DFT-PBEsol gives NaAgF2 [R-3m] a static dielectric constant of 5.2.
r2SCAN+D3(BJ)-ATM predicts that Ca$_4$Li$_2$PNSe$_2$ [I4/mmm] has a static dielectric constant of 37.7.
r2SCAN+D3(BJ) gives KRbAl2Te4 [P2/m] a static dielectric constant of 10.4.
DFT-PBEsol predicts that Sr5AsP7 [Cm] (remark: doubtful) has a static dielectric constant of 18.8.
DFT-PBEsol predicts that InNaGeO$_4$ [I-4] has a static dielectric constant of 6.5.
DFT-r2SCAN gives GaSr$_2$O$_3$H [I4mm] a static dielectric constant of 13.7.
DFT-r2SCAN predicts that K2TeS3 [Cc] has a static dielectric constant of 6.6.
DFT-PBEsol gives AuAgK$_2$H$_6$ [I4/mmm] (remark: doubtful) a static dielectric constant of 13.3.